Computed values

4H-SiC (P63mc) with Te on 6.25% of the Si sites (3.0×10²¹ cm⁻³), periodic array of neutral dopants, site beside 4 C (quasi-cubic), at the undoped r2SCAN lattice, site symmetry m, no spin-orbit coupling | r2SCAN (remark: not checked against measurements; its carriers are neither clearly free nor bound; the conduction band edge is ill-defined) | shift on doping of the fourth-lowest level into which the conduction band edge splits: 0.051 eV | spectral weight of the fourth-lowest level into which the conduction band edge splits: 19 %
Br-doped 2H-WS2 (P63/mmc, 6.25% of S sites substituted, 2.3×10²¹ cm⁻³), ordered uncharged dopants in a bulk layered crystal, r2SCAN+rVV10-optimized lattice of the undoped material, spin-orbit effects ignored | HSE06 on r2SCAN+rVV10 geometries (remark: not checked against measurements) | shift on doping of the fourth-lowest level into which the conduction band edge splits: 0.601 eV | spectral weight of the fourth-lowest level into which the conduction band edge splits: 7 %
4H-SiC (P63mc) with Ge on 2.08% of the C sites (1.0×10²¹ cm⁻³), periodic array of neutral dopants, site beside 4 Si (quasi-cubic), at the undoped r2SCAN lattice, site symmetry 3m, no spin-orbit coupling | r2SCAN (remark: not checked against measurements; another form is close in energy, and other methods may prefer it) | shift on doping of the fourth-lowest level into which the conduction band edge splits: 0.229 eV | spectral weight of the fourth-lowest level into which the conduction band edge splits: 12 %